Calculated properties

Calculations on CdIn4Sb4Se [R3m, #160] (at 600 K) with r²SCAN+rVV10 yield an a-axis lattice thermal conductivity of a single 100 nm grain of 1.8 W/(m·K), a b-axis lattice thermal conductivity of a single 100 nm grain of 1.8 W/(m·K) and an intragranular κ_lat along the c axis (grain size 100 nm) of 1.4 W/(m·K).